Simulation summary

We ran LC-ωPBE-D3(BJ)/SMD//B3LYP-D4 on the aqueous cleavage of the Si-N bond of Si(NH2)2(OH)-NHSiH3 (a cluster model of silicon nitride) by HF (3 further explicit waters, etchant at 1 mol/L, an alternative to the lowest path found, associative path) (remark: this method missed its lab check; ωB97M-V's Si-N barriers are far below those from measured etch rates) and found that its Gibbs energy barrier at 25 °C (largest rise from the reactants or any minimum reached first) is 52.9 kJ/mol.
We ran ωB97M-V/SMD//B3LYP-D4 on Si–N bond cleavage by aqueous HF<sub>2</sub>⁻ in the silicon nitride cluster model Si(NHSiH<sub>3</sub>)<sub>2</sub>(NH<sub>2</sub>)-NH<sub>2</sub> (3 further explicit waters, etchant at 1 mol/L, an alternative to the lowest path found, associative path) (remark: this method missed its lab check; ωB97M-V's Si-N barriers are far below those from measured etch rates) and found that its Gibbs energy barrier at 25 °C (largest rise from the reactants or any minimum reached first) is 35.4 kJ/mol.
We ran ωB97M-V/C-PCM//B3LYP-D4 on the aqueous-phase hydrolysis of the Ge-Si linkage by water in the Ge(GeH<sub>3</sub>)(SiH<sub>3</sub>)(OH)-SiH<sub>3</sub> cluster representing SiGe (3 further explicit waters, in pure water, an alternative to the lowest path found, direct path with no adduct) (remark: this method missed its lab check; rough, as a constrained structure stands in for a saddle; ωB97M-V's barriers for Ge and SiGe are far above those from measured etch rates) and found that its Gibbs energy barrier at 25 °C (largest rise from the reactants or any minimum reached first) is 186.8 kJ/mol.
We ran PBE0-D3(BJ)/SMD//B3LYP-D4 on the Si-N cleavage reaction in the SiN_x wet etch by aqueous HF (model cluster Si(NHSiH<sub>3</sub>)(OH)<sub>2</sub>-NHSiH<sub>3</sub>) (3 further explicit waters, etchant at 1 mol/L, an alternative to the lowest path found, associative path) (remark: this method missed its lab check; ωB97M-V's Si-N barriers are far below those from measured etch rates) and found that its Gibbs energy barrier at 25 °C (largest rise from the reactants or any minimum reached first) is 55.5 kJ/mol.